## Ag$_{4}$Li$_{4}$Sn in No. 139
r²SCAN+rVV10 results
volume: 16.7 Å³/atom

## AuPdSr in No. 74
DFT-r2SCAN results
volume: 21.4 Å³/atom

## chalcopyrite As$_{2}$MgSn, carriers: electrons
DFT-HSE06 results
electron mass in HSE06, in the lightest direction: 0.10 mₑ
electron mass in HSE06, in the heaviest direction: 0.10 mₑ
assured density-of-states mass of the electrons in HSE06: 0.09 mₑ
complexity factor of the electrons in HSE06: 0.9
assured complexity factor of the electrons in HSE06: 0.9
least vertical distance from the electrons' band to the next, near its edge, in HSE06: 0.76 eV

## FeGa$_{3}$ in No. 136
DFT-HSE06 results
lattice thermal conductivity in its best direction at 300 K by the Boltzmann equation in HSE06: 6.52 W/(m K)